Simulation summary

SevenNet-0+D3(BJ) (machine-learned potential) gives Sn2CdMgO4 [Pmm2, orthorhombic] a lowest optical phonon at the zone centre (negative if imaginary) of 37.59 cm⁻¹.

PBEsol predicts that Al2NiCo [P4/mmm, tetragonal] has a lowest optical phonon at the zone centre (negative if imaginary) of 187.3 cm⁻¹.

SevenNet-0 (machine-learned potential) gives Nb2Cu2SeS5 [Cm, monoclinic] a lowest optical phonon at the zone centre (negative if imaginary) of 70.72 cm⁻¹.

CHGNet 0.3.0 (machine-learned potential) predicts that Fe2AsO [Imma, orthorhombic] has a lowest optical phonon at the zone centre (negative if imaginary) of -183.6 cm⁻¹.

MACE-MPA-0 (machine-learned potential) gives Al3Pd4MgCa2 [P-4m2, tetragonal] a lowest optical phonon at the zone centre (negative if imaginary) of 54.00 cm⁻¹.

PET-MAD-S 1.6 (machine-learned potential) predicts that In2AuIrCd4 [P-6m2, hexagonal] has a lowest optical phonon at the zone centre (negative if imaginary) of 39.58 cm⁻¹.

EAM (force field) predicts that Pd4Au [I4/mmm, tetragonal] has a lowest optical phonon at the zone centre (negative if imaginary) of 64.48 cm⁻¹.

PET-OMat-S (machine-learned potential) gives Co3FeHf2 [P63/mmc, hexagonal] a lowest optical phonon at the zone centre (negative if imaginary) of 63.20 cm⁻¹.

HSE06 predicts that Al4Cu3La2Mg [P-4m2, tetragonal] has a lowest optical phonon at the zone centre (negative if imaginary) of 83.87 cm⁻¹.

PET-OMat-S (machine-learned potential) predicts that Zn3Cu2MgSi2 [P3m1, trigonal] has a lowest optical phonon at the zone centre (negative if imaginary) of 60.38 cm⁻¹.

PBEsol predicts that Hg2U [P6/mmm, hexagonal] has a lowest optical phonon at the zone centre (negative if imaginary) of 49.62 cm⁻¹.

PBEsol predicts that BeCaNH [P3m1, trigonal] has a lowest optical phonon at the zone centre (negative if imaginary) of 303.1 cm⁻¹, a mean electronic relative permittivity of 6.014, a long-wavelength refractive index (mean over directions) of 2.452 and a birefringence (extraordinary less ordinary index) of 0.195.

optB88-vdW gives PbAu [P63/mmc, hexagonal] a lowest optical phonon at the zone centre (negative if imaginary) of 55.00 cm⁻¹.

SevenNet-l3i5 (machine-learned potential) predicts that Sn2Ag6Sr [P4/mmm, tetragonal] (remark: doubtful: it relaxed to a cell whose proportions differ from the given one's by over 8%) has a lowest optical phonon at the zone centre (negative if imaginary) of 29.56 cm⁻¹.

r2SCAN+D3(BJ)-ATM predicts that Ge2H8NO2P [P21/c, monoclinic] has a lowest optical phonon at the zone centre (negative if imaginary) of 30.64 cm⁻¹, a mean electronic relative permittivity of 2.949 and a long-wavelength refractive index (mean over directions) of 1.717.

PET-OMat-S (machine-learned potential) predicts that MnOs6Ga6 [Immm] (remark: doubtful: it relaxed to a cell whose proportions differ from the given one's by over 8%) has a lowest optical phonon at the zone centre (negative if imaginary) of -61.40 cm⁻¹.